Calculated properties

dissociation SiH3Cl* → SiH3* + Cl* on the mixed Ru/Si-terminated RuSi(110) surface (CsCl structure) precovered with 3.1 PF3 per nm², lateral cell area: 0.97 nm²
functional: harmonic transition-state theory on RPBE//rev-vdW-DF2
remark: it may split as it lands; the barrier may be too high, as the path starts above the reactants' lowest state
log10 of the forward rate constant in s⁻¹ (200 °C): 2.9
log10 of the forward rate constant in s⁻¹ (300 °C): 4.6
log10 of the forward rate constant in s⁻¹ (400 °C): 5.8

Hf(NH)F4(a) → Hf(NH)F3(a) + F(a) on HfN(100)-Hf/N
functional: harmonic transition-state theory on RPBE//rev-vdW-DF2
log10 of the forward rate constant in s⁻¹ (200 °C): -0.4
log10 of the forward rate constant in s⁻¹ (300 °C): 1.9
log10 of the forward rate constant in s⁻¹ (400 °C): 3.6
log10 of the backward rate constant in s⁻¹ (300 °C, per site at unit coverages): 6.5

Cl loss from adsorbed SiCl4 to give SiCl3* and Cl* on the Ni/Si termination of NiSi(111) after preadsorption of 6.9 CO/nm², lateral cell area: 1.16 nm²
functional: harmonic transition-state theory on RPBE//rev-vdW-DF2
remark: the surface itself rearranges; may be too fast, as any rise to the separated fragments isn't counted; the reactant is unbound in this method, so this means little
log10 of the forward rate constant in s⁻¹ (200 °C): -14.9
log10 of the forward rate constant in s⁻¹ (300 °C): -10.2
log10 of the forward rate constant in s⁻¹ (400 °C): -6.9

bond cleavage in CH3CH2OH* to yield CH3CHOH* and H* on Mo(110) with an acetylacetonate adlayer of 2.3 ligands nm⁻², 1.75 nm² cell, acac: acetylacetonate
functional: harmonic transition-state theory on RPBE//rev-vdW-DF2
remark: the layer has a lower arrangement that the search missed; the reactant is unbound in this method, so this means little
log10 of the forward rate constant in s⁻¹ (200 °C): 0.2
log10 of the forward rate constant in s⁻¹ (300 °C): 2.3
log10 of the forward rate constant in s⁻¹ (400 °C): 3.9